Computed values

| compound | space group | case | functional | remark | result | experimental value |
|---|---|---|---|---|---|---|
| Ga(110) surface | Cmcm | 7.9 Å thick film | SOGGA | - | calculated band-gap energy 0.00 eV | bulk Ga (Cmce): band gap = 0 eV (a metal, no gap) |
| Ga₃InSe₃S | Pm | free-standing 2D crystal, 2 monolayers | PBEsol+D3 | doubtful | electron affinity 3.82 eV | - |
| Fe8CoNi | P3m1 | Al substituting for Fe (site 5 of 8), 12.5% Al | DFT (PBEsol) | doubtful | D(E) averaged from about 0.4 eV below to about 0.4 eV above E_F 1.212 states/eV per atom; DOS spin polarization near E_F -2.69 %; net magnetic moment of the simulation cell (spin only) 3.178 μ_B; highest spin moment of any atom 1.465 μ_B | - |
| Co₂RhMo(11-20) surface | P3m1 | 5.3 Å thick film | SOGGA | - | total magnetic moment per atom 0.89 μB per atom | - |
| CaSb2F12 | P-1 | sheet, 1 layer | HISS+SOC | - | calculated band-gap energy 8.93 eV | - |
| CdBa₂Sb₂(100) surface | Cmc2₁ | 9.7 Å thick film | HSE06 hybrid DFT | - | calculated E_g (direct) 1.100 eV | - |
| TiTl₂LiCl₆ | R-3 | - | OFR2 | - | D(E) averaged from about 0.4 eV below to about 0.4 eV above E_F 0.403 states/eV per atom; DOS spin polarization near E_F 99.95 %; highest spin moment of any atom 0.884 μ_B | - |
| Ti2TaPt3 | Imma | Nb substituting for Ti (next to 8 Pt, 2 Ta and 2 Ti), 1 in 12 | DFT (PBEsol) | - | D(E) averaged from about 0.4 eV below to about 0.4 eV above E_F 0.798 states/eV per atom | - |
| Al₂CuNi₃Hf₂(11-20) surface | P3m1 | 4.1 Å thick film | DFT (PBEsol) | - | γ_surf 2.17 J m-2 | - |
| Cd₈SSeTe₆ | R3m | - | HSE06 hybrid DFT | - | calculated largest gap near E_F 1.119 eV; calculated ε(lowest unoccupied) − ε(highest occupied) 1.119 eV | - |
| RuEu₂H₆(110) surface | Fm-3m | 5.2 Å thick film | HSE06 hybrid DFT | - | electron affinity 1.81 eV | - |
| Sc3AlO | Pm-3m | - | sX-LDA | - | D(E) averaged from about 0.4 eV below to about 0.4 eV above E_F 0.619 states/eV per atom | - |